DFT (r2SCAN) predicts that Sr2Fe4GeP3 (space group Amm2) has a first-neighbor distance r(Fe–P) of 2.28 angstrom, a first-neighbor distance r(Fe–Ge) of 2.42 angstrom, a first-neighbor distance r(Sr–P) of 3.18 angstrom and a first-neighbor distance r(Sr–Ge) of 3.20 angstrom.
r2SCAN+U predicts that Ti3VSb2(PO4)6 (space group R3) has a first-neighbor distance r(P–O) of 1.50 angstrom, a first-neighbor distance r(Ti–O) of 1.92 angstrom, a first-neighbor distance r(Sb–O) of 2.06 angstrom and a first-neighbor distance r(V–O) of 2.14 angstrom.
DFT (r2SCAN) predicts that Re3As7 (space group Im-3m) has an As–As nearest-neighbor distance of 2.56 angstrom and a first-neighbor distance r(Re–As) of 2.57 angstrom.
r2SCAN+rVV10 predicts that Fr3Sb5O9 (space group P31m) has a first-neighbor distance r(Sb–O) of 1.88 angstrom and a first-neighbor distance r(Fr–O) of 3.01 angstrom.
DFT (r2SCAN) gives La7Co2Ag2 (space group Imm2) a first-neighbor distance r(La–Co) of 2.83 angstrom and a first-neighbor distance r(La–Ag) of 3.25 angstrom.
DFT (r2SCAN) predicts that ScZrSi (space group P-62m) has a first-neighbor distance r(Sc–Si) of 2.69 angstrom and a first-neighbor distance r(Zr–Si) of 2.93 angstrom.
DFT (r2SCAN) predicts that Hf2MnCo (space group P4/mmm) has a first-neighbor distance r(Hf–Mn) of 2.71 angstrom and a first-neighbor distance r(Hf–Co) of 2.74 angstrom.
DFT (r2SCAN) gives NbCr2B2 (space group I4/mmm) a B–B nearest-neighbor distance of 1.74 angstrom, a first-neighbor distance r(Cr–B) of 2.22 angstrom and a first-neighbor distance r(Nb–B) of 2.48 angstrom.
r2SCAN+U+rVV10 gives CsBaNiCl6 (space group I-4m2) a first-neighbor distance r(Ni–Cl) of 2.28 angstrom, a first-neighbor distance r(Ba–Cl) of 3.38 angstrom and a first-neighbor distance r(Cs–Cl) of 3.38 angstrom.
DFT (r2SCAN) predicts that CsNpOsO6 (space group Imma) has a first-neighbor distance r(Os–O) of 1.88 angstrom, a first-neighbor distance r(Np–O) of 2.05 angstrom and a first-neighbor distance r(Cs–O) of 3.31 angstrom.
DFT (r2SCAN) predicts that Nb3WMo (space group C2/m) has a first-neighbor distance r(Nb–Mo) of 2.76 angstrom, a first-neighbor distance r(W–Mo) of 2.76 angstrom and a first-neighbor distance r(Nb–W) of 2.78 angstrom.
DFT (r2SCAN) gives ordered Mg0.5Zn0.5Pd2 (space group C2/m) a first-neighbor distance r(Pd–Zn) of 2.59 angstrom and a first-neighbor distance r(Mg–Pd) of 2.64 angstrom.
r2SCAN+rVV10 predicts that CH3KN2O (space group Pbca) has a first-neighbor distance r(N–H) of 1.02 angstrom, a first-neighbor distance r(C–O) of 1.29 angstrom and a first-neighbor distance r(K–O) of 2.74 angstrom.
r2SCAN+rVV10 gives SrMgSnSe4 (space group Fdd2) a first-neighbor distance r(Sn–Se) of 2.51 angstrom, a first-neighbor distance r(Mg–Se) of 2.53 angstrom and a first-neighbor distance r(Sr–Se) of 3.20 angstrom.
r2SCAN+rVV10 predicts that C2H8Br2N2Zn (space group Ima2) has a first-neighbor distance r(N–H) of 1.02 angstrom, a first-neighbor distance r(H–C) of 1.09 angstrom, a first-neighbor distance r(N–Zn) of 2.04 angstrom and a first-neighbor distance r(Zn–Br) of 2.38 angstrom.
DFT (r2SCAN) predicts that SrAu2Ga2 (space group P4/nmm) has a first-neighbor distance r(Au–Ga) of 2.58 angstrom and a first-neighbor distance r(Sr–Au) of 3.43 angstrom.
DFT (r2SCAN) gives AlPO4 (space group P2_1) a first-neighbor distance r(P–O) of 1.52 angstrom and a first-neighbor distance r(Al–O) of 1.72 angstrom.
DFT (r2SCAN) gives NaCuAl2Se4 (space group I-42m) a first-neighbor distance r(Al–Se) of 2.42 angstrom, a first-neighbor distance r(Cu–Se) of 2.46 angstrom and a first-neighbor distance r(Na–Se) of 2.71 angstrom.
DFT (r2SCAN) predicts that La2PtCu4Ge3 (space group P-4m2) has a first-neighbor distance r(Cu–Ge) of 2.40 angstrom, a first-neighbor distance r(Pt–Cu) of 2.51 angstrom and a first-neighbor distance r(La–Cu) of 3.23 angstrom.
DFT (r2SCAN) predicts that ScAg3Au (space group Cm) has a first-neighbor distance r(Sc–Au) of 2.85 angstrom and an Ag–Ag nearest-neighbor distance of 2.89 angstrom.
DFT (r2SCAN) gives V4MoFe (space group P4/mmm) a first-neighbor distance r(V–Fe) of 2.55 angstrom, a V–V nearest-neighbor distance of 2.60 angstrom and a first-neighbor distance r(V–Mo) of 2.61 angstrom.
DFT (r2SCAN) gives TiNb3Ga2 (space group Cmmm) a first-neighbor distance r(Ti–Nb) of 2.75 angstrom and a first-neighbor distance r(Nb–Ga) of 2.76 angstrom.
DFT (r2SCAN) gives Hf2RhAu (space group C2/m) a first-neighbor distance r(Hf–Rh) of 2.70 angstrom and a first-neighbor distance r(Hf–Au) of 2.83 angstrom.
r2SCAN+rVV10 gives C10H12ClNO2 (space group P-1) a first-neighbor distance r(H–N) of 1.01 angstrom, a first-neighbor distance r(C–H) of 1.08 angstrom, a first-neighbor distance r(C–O) of 1.22 angstrom, a first-neighbor distance r(C–N) of 1.37 angstrom, a C–C nearest-neighbor distance of 1.38 angstrom and a first-neighbor distance r(C–Cl) of 1.74 angstrom.